Calculated properties

Compound & Case & Method & Remark & Result \\
\hline
S-substituted GaN (P63mc, N-site dopant fraction 2.08%, dopant density 9.2×10²⁰ cm⁻³) & neutral dopants on a regular lattice, r2SCAN cell of the dopant-free crystal, SOC off & LAK on r2SCAN geometries & the same calculation in HSE06 missed its lab check & Fermi level above the valence band edge 3.843 eV; rise of the absorption edge 1.299 eV; optical effective mass of the electrons 0.423 m_e; unscreened plasma energy 1.73 eV \\
Cu substituting for Al at the Σ3 (112)[1-10] symmetric tilt grain boundary in CsCl-type RuAl & 2.29 solute atoms per nm² & LAK + Landauer transport & the same calculation in r2SCAN missed its lab check on pure metals' clean boundaries; a lower, rearranged form isn't counted; may not be converged & specific resistance added to the clean boundary's 0.169 fΩ m²; specific resistance 0.866 fΩ m²; mean electron reflection probability 54.2 %; Landauer conductance per area 0.6254 ×10¹⁵ S/m² \\